Calculated properties

| formula | symmetry | method | volume per atom [Å³/atom] |
|---|---|---|---|
| monoclinic C14H14Cl2Sn | C2/c | r²SCAN+rVV10 | 10.7 |
| orthorhombic Y2PdGe3 | Pmm2 | r²SCAN | 20.7 |
| rhombohedral Rb4La3PaTe8 | R-3m | r²SCAN+rVV10 | 39.9 |
| monoclinic Gd(OH)Se | P2_1/m | r²SCAN | 17.4 |
| monoclinic Na2Ag2US4 | C2/m | r²SCAN | 22.4 |
| Heusler Pd2MnAl | Fm-3m | r²SCAN | 14.5 |
| cubic SrIrSi | P2_13 | r²SCAN | 22.7 |
| hexagonal Zr2Fe3Si | P6_3/mmc | r²SCAN | 14.6 |
| tetragonal ZrNbAu2Ge4 | P4mm | r²SCAN | 17.6 |
| orthorhombic BaIr5Si3 | Cmcm | r²SCAN | 17.1 |
| HfRu6Ga5 | Cmmm | r²SCAN | 14.0 |
| monoclinic Y6RhP2Se3 | C2/m | r²SCAN | 23.6 |